β-Si₃N₄(0001) (OH: 6.0 nm⁻², NH: 6.0 nm⁻²), etch step (*N)2(*NH)Si(OH) + HF(g) + H2O(g) → (*N)(*NH)SiF(OH) + *NH + H2O(g) (HF breaking the Si-N back bond (to *N), with H2O as the proton's relay), computational cell spanning 1.50 nm² in the surface plane / RPBE//r2SCAN+rVV10 (remark: r2SCAN+rVV10 missed its lab check on barriers; a higher saddle may lie on the way; the saddle covers only a later part of the step; the surface is metastable, as it has a lower form) / intrinsic activation barrier (referenced to the adsorbed reactants): 1.47 eV / TS energy relative to isolated reactants: 0.88 eV / maximum energy increase from any state to any later state along the reaction path, counting desorption: 1.47 eV